Computed values

- Ga2Al2PSbAs2 [Pm]: WC (remark: doubtful) hole effective mass m_h* harmonically averaged over directions 0.328 m_0
- ordered In0.6Al0.4P0.8As0.2 [No. 44]: DFT (PBEsol) hole effective mass m_h* harmonically averaged over directions 0.207 m_0, Voigt–Reuss–Hill shear modulus 35.57 GPa, Hill-averaged Young's modulus 91.59 GPa, polycrystalline Poisson's ratio ν (Hill average) 0.288, H_V (empirical estimate) 5.371 GPa
- ordered Cs1.5Rb0.5PdH4 [No. 81]: DFT (r2SCAN) (remark: doubtful) hole effective mass m_h* harmonically averaged over directions 8.317 m_0
- CsBaIrH6 (cesium barium iridium hydride) [No. 216]: DFT (PBEsol) (remark: doubtful) hole effective mass m_h* harmonically averaged over directions 7.411 m_0
- lithium niobate-type magnesium titanate: PBEsol+U hole effective mass m_h* harmonically averaged over directions 1.857 m_0
- YSiO [No. 166]: DFT (PBEsol) hole effective mass m_h* harmonically averaged over directions 0.714 m_0, Voigt–Reuss–Hill shear modulus 69.20 GPa, Hill-averaged Young's modulus 172.5 GPa, C11 211.9 GPa, C12 86.49 GPa
- CdAt2 [No. 166], freestanding sheet, number of layers: 4: rVV10 hole effective mass m_h* harmonically averaged over directions 0.537 m_0
- Li2TlICl2 [No. 121]: r2SCAN+rVV10 hole effective mass m_h* harmonically averaged over directions 1.147 m_0, ΔE_mix vs. P-4m2 Li2TlI3 and P-4m2 Li2TlCl3 2.323 meV/atom
- ordered Hf0.5Zr0.5SSe [No. 8], freestanding sheet, 1L: rVV10 hole effective mass m_h* harmonically averaged over directions 0.217 m_0
- BeZnSi2As4 [No. 5]: DFT (PBEsol) hole effective mass m_h* harmonically averaged over directions 0.211 m_0
- SbTeCl [No. 156], freestanding sheet, number of layers: 2: TASK hole effective mass m_h* harmonically averaged over directions 1.218 m_0
- RhAsP [P21/c]: TPSS hole effective mass m_h* harmonically averaged over directions 0.242 m_0, median optical transition energy E_med 2.947 eV
- ordered Ga0.2Al0.8P0.4As0.6 [No. 44]: MS0 hole effective mass m_h* harmonically averaged over directions 0.299 m_0
- bismuth scandate [No. 161]: DFT (PBEsol) (remark: doubtful) hole effective mass m_h* harmonically averaged over directions 1.809 m_0
- CaMnF6 [C2/m]: HSEsol (remark: doubtful) hole effective mass m_h* harmonically averaged over directions 5.581 m_0
- K2CdGeSe2S2 [No. 5]: DFT-LDA (remark: doubtful) hole effective mass m_h* harmonically averaged over directions 0.756 m_0
- RbLiCdTe2 [I-4m2]: DFT (PBEsol) hole effective mass m_h* harmonically averaged over directions 0.376 m_0, Voigt–Reuss–Hill shear modulus 10.68 GPa, Hill-averaged Young's modulus 27.32 GPa, C11 46.88 GPa, C12 7.24 GPa, C13 11.25 GPa
- CuCo2As2O8 [No. 2]: DFT (r2SCAN) (remark: doubtful) hole effective mass m_h* harmonically averaged over directions 6.359 m_0
- In2TeS4 [I4/m]: DFT (PBEsol) (remark: doubtful) hole effective mass m_h* harmonically averaged over directions 2.144 m_0
- HfZr2S3Se3 [R3], sheet, 3 layers: rVV10 hole effective mass m_h* harmonically averaged over directions 0.224 m_0
- SnZrBr6 (tin zirconium bromide) [No. 148]: DFT-LDA hole effective mass m_h* harmonically averaged over directions 1.127 m_0
- ordered GeTe0.25S0.75Se [No. 1]: rev-vdW-DF2 hole effective mass m_h* harmonically averaged over directions 0.500 m_0
- GaAlS3 [Pnma]: DFT (PBEsol) hole effective mass m_h* harmonically averaged over directions 1.314 m_0, Voigt–Reuss–Hill shear modulus 24.21 GPa, Hill-averaged Young's modulus 61.09 GPa, polycrystalline Poisson's ratio ν (Hill average) 0.262, longitudinal sound velocity v_l (polycrystalline) 4.905 km/s
- ordered Sn0.75Si0.25O2 [No. 156]: hybrid DFT (HSE06) hole effective mass m_h* harmonically averaged over directions 2.948 m_0
- indium monosulfide [No. 166], freestanding sheet, number of layers: 2: DFT-LDA hole effective mass m_h* harmonically averaged over directions 4.027 m_0
- KTlI2 (potassium thallium iodide) [No. 12]: hybrid DFT (HSE06) hole effective mass m_h* harmonically averaged over directions 1.113 m_0
- ordered CdSi0.25Ge0.75PAs [No. 1]: DFT (PBEsol) hole effective mass m_h* harmonically averaged over directions 0.093 m_0, ΔE_mix vs. Cc CdSiPAs and Cc CdGePAs 0.668 meV/atom
- Cd2ZnSeSTe [No. 8]: DFT (r2SCAN) (remark: doubtful: the gap is so narrow that the bands may be inverted) hole effective mass m_h* harmonically averaged over directions 0.211 m_0
- BiSbV2O8 [Pnc2]: DFT (PBEsol) (remark: doubtful: two programs disagree under PBEsol) hole effective mass m_h* harmonically averaged over directions 1.263 m_0
- CdGeBr4 [C2/m]: HSE12s (remark: doubtful) hole effective mass m_h* harmonically averaged over directions 1.201 m_0
- ordered Zn0.25Cd0.75GeN2 [No. 1]: DFT (r2SCAN) (remark: doubtful) hole effective mass m_h* harmonically averaged over directions 1.292 m_0
- CsK2CdF5 [Immm]: SOGGA (remark: doubtful) hole effective mass m_h* harmonically averaged over directions 1.881 m_0